Calculated properties

Compound; Symmetry; System; Method; Remark; Result
NbVO5; P21/m; (010) surface, 5.5 Å film; PBEsol; -; surface energy per unit area 0.52 J/m^2
Sc2Te3; Immm, no. 71; (0 1 0)-oriented surface, slab thickness = 17.3 Å; vdW-DF-cx; -; valence band maximum below the vacuum level 4.85 eV
BiPbO2F; P2_1/m, no. 11; (0 0 1)-oriented surface, slab thickness = 14.4 Å; HISS; doubtful: it includes the strain energy of another functional's geometry; surface energy per unit area 0.43 J/m^2
GaTi2N MAX phase; -; point defect Ge_Ga, 1 of 8 replaced; HSE06; -; substitution energy 0.03 eV
Ni3Co2Mo2Si8; R3m, no. 160; point defect Ge_Si (site 6 of 8), 1 of 24 replaced; PBEsol; -; electronic density of states near the Fermi level (within about 0.4 eV) 0.450 states/eV per atom
Yb2Au2Pb; P4/mbm; As substituting for Pb, 1 in 6; r²SCAN; doubtful: the average over energy may be far from the value at the Fermi level itself, and can even change the other way; electronic density of states near the Fermi level (within about 0.4 eV) 4.806 states/eV per atom
SnTi3C; P4/mbm, no. 127; -; PET-MAD-S 1.6 (machine-learned potential); "doubtful; without LO-TO splitting"; top zone-centre optical mode 621 cm-1
Sb4As2S3; C2/m, no. 12; -; r²SCAN; doubtful: it relaxed to a cell whose proportions differ from the given one's by over 8%; computed band gap 0.03 eV
ordered HfSTe0.25Se0.75; -; isolated sheet; PET-MAD-S 1.6 (machine-learned potential); -; ΔE_mix vs. isostructural 2D HfSTe and 2D HfSSe 0.297 meV/atom
In2Pt5; Cccm, no. 66; point defect In_Pt[0] (site 1 of 3), 28-atom supercell; PBEsol; -; electronic density of states near the Fermi level (within about 0.4 eV) 0.451 states/eV per atom
NiHfGe2; P4/nmm, no. 129; point defect Hf_Ni[0], 32-atom supercell; HISS; -; electronic density of states near the Fermi level (within about 0.4 eV) 0.357 states/eV per atom
ordered In0.5Ga0.5Sb; Pmc2_1, no. 26; point defect Pb_In, 1 of 8 replaced; SCAN+rVV10; doubtful: it includes the strain energy of another functional's geometry; substitution energy 0.86 eV